Simulation summary

Task: estimate the DFT (LDA) result for V$_{3}$B$_{2}$ (vanadium boride) [P4/mbm].
Answer: mean density of states in a window of roughly ±0.2 eV centred on E$_{F}$ 0.368 states/eV per atom